Computed values

Task: estimate the PBEsol result for a V adatom on Mo(100).
Answer: shortest distance to an Mo atom at the transition state of the lowest-barrier hop 2.17 Å, height above the topmost atom of the clean surface at the saddle point of the lowest-barrier hop 1.00 Å, Bader charge at the saddle point for the most favorable hop 0.36 e and magnitude of the Hirshfeld atomic spin population N↑ − N↓ of the adatom at the easiest hop's saddle point 0.00 Bohr magnetons